crystal; space group; case; method; remark; mean electron mass [m_e]
WMo4S10; Cm, #8; sheet, thickness 1 layer; HSE06+D3(BJ); -; 0.37
pucherite (BiVO4); -; -; GGA-PBEsol; -; 1.36
CaOCl; C2/m, #12; -; r2SCAN+D3(BJ)-ATM; doubtful; 1.28
As2Se3; P-3m1; sheet, 3 layers; HSE06+D3; -; 0.10